SevenNet-l3i5+D3(BJ) (machine-learned potential) predicts that the (010) surface of InAlBP3 in Imm2 (9.2 Å film) has a γ_surf of 0.92 J/m².